alpha-titanium(III) oxide, element: Ti by PBEsol → main component Vzz of the titanium EFG tensor -1.95 10²¹ V/m², field-gradient asymmetry (Vxx − Vyy)/Vzz at the Ti nucleus 0.00, CQ(⁴⁹Ti) 11.63 MHz, frequency of ⁴⁹Ti's highest NQR line 2.49 MHz